Simulation summary

[r²SCAN] gamma-molybdenum monocarbide [P-6m2]: volume = 10.3 Å³ per atom
[r²SCAN] LaO11Sr2Ta3 [Pn-3], (100) face: surface energy = 1.11 J/m²
[r2SCAN0] As3Ba4O12Rb [P63]: energy of formation = -2.42 eV per atom
[r²SCAN] ordered Hf0.875Ti0.125O2 [P-4m2]: volume = 10.9 Å³ per atom